{"formula": "ordered Mg2Si0.25Sn0.75", "case": "(111)-cut slab, about 12 Å thick", "xc": "HLE16", "ionization potential [eV]": 3.85}
{"formula": "Ag2CdP2S6", "case": "neutral P antisite on the Ag site in a sheet, 33-atom cell", "xc": "r2SCAN+D4", "remark": "doubtful", "ionization potential [eV]": 5.39}
{"formula": "monoclinic TlCdFBr2", "sg": "P21/m, no. 11", "case": "two-dimensional crystal, 1 layer", "xc": "HSE06", "ionization potential [eV]": 7.28}
{"formula": "CuAlSe2", "sg": "P42/m", "case": "(101) surface, 4.2 Å film", "xc": "PBEsol", "ionization potential [eV]": 5.22}
{"formula": "Rb2CdSnCl6", "sg": "R-3", "case": "(10-10) surface, 4.4 Å film", "xc": "PBEsol", "ionization potential [eV]": 6.27}
{"formula": "MgCd4S5", "sg": "I-4m2", "case": "(100) surface, 8.2 Å film", "xc": "mBEEF", "ionization potential [eV]": 6.50}
{"formula": "ScSbTe", "sg": "I4/mmm", "case": "(100) surface, 4.1 Å film", "xc": "SCAN+rVV10", "ionization potential [eV]": 5.12}
{"formula": "monoclinic RbBr2Cl (010) surface", "sg": "Cm, no. 8", "case": "12.8 Å film", "xc": "HSE06", "ionization potential [eV]": 7.29}
{"formula": "Mg2Ga2S2Se3", "sg": "P-3m1", "case": "sheet, 1 layer", "xc": "TM", "ionization potential [eV]": 4.99}
{"formula": "KNaGe2As2", "case": "(11-20)-cut slab, about 8 Å thick, with Ag for the outermost Na", "xc": "PBEsol", "remark": "doubtful: the cells may differ in a second way, such as a distortion that only some of them made, so their differences needn't come from the stated change", "ionization potential [eV]": 3.42}
{"formula": "monoclinic AsSeCl", "sg": "P21/m, no. 11", "case": "two-dimensional crystal, 2 layers", "xc": "PBEsol+D3(BJ)", "ionization potential [eV]": 5.74}
{"formula": "KCNSe", "sg": "P21/c", "case": "(010) surface, 7.5 Å film", "xc": "PBEsol", "ionization potential [eV]": 5.47}